| compound | symmetry | observed | method | remark | result |
|---|---|---|---|---|---|
| rhombohedral IrMg₃O₆ | No. 146 | - | DFT (r2SCAN) | the magnetic order is undecided | largest atomic moment 1.14 μB; magnetisation 0.00 T |
| Y3MnAl3Ge2 | P-62m | - | DFT (PBE) | - | net moment 0.00 μB/atom |
| orthorhombic CrKO₄P | No. 43 | - | r²SCAN+U+rVV10 | - | calculated least direct gap 2.12 eV |
| cubic BeO₆Sr₂Te | No. 225 | - | DFT (r2SCAN) | - | energy of formation -2.31 eV/atom |
| trigonal CaP₂Zn₂ | No. 164 | - | DFT (r2SCAN) | - | calculated least direct gap 1.42 eV |
| spinel magnesium chromite | - | formation enthalpy = -1777.8 kJ/mol (spinel, 298 K) | DFT (PBE) | - | energy of formation -2.22 eV/atom |
| triclinic Cr₈O₂₅Tl₄ | No. 1 | - | r²SCAN+U | - | calculated least direct gap 1.04 eV |
| tetragonal bismuthyl bromide | - | - | r²SCAN+rVV10 | - | exfoliation energy 19.4 meV/Å² |
| Sm5Bi3 | P63/mcm | - | DFT (r2SCAN) | - | density 9.29 g/cm³; states at Fermi level 0.83 per eV per atom |
| CaC2O4 | P42/mnm | - | hybrid DFT (HSE06) | - | calculated band gap 5.33 eV |
| rhombohedral B₂HgS₄ | No. 148 | - | r²SCAN+rVV10 | - | density 3.45 g/cm³; energy above competing phases 3 meV/atom; cohesive energy 4.07 eV/atom |
| La2MgTiO6 | P21/c | - | DFT (PBE) | - | net moment 0.00 μB/atom |